DFT results

compound & case & theory & r(Zn–O_leaving) [angstrom] \\
\hline
Zn(OH)(H$_2$O)$_2$-OIn(OH)$_2$(H$_2$O) in an aqueous medium & starting structure, before any attack on the bond at the dash & B3LYP-D4/C-PCM & 1.995 \\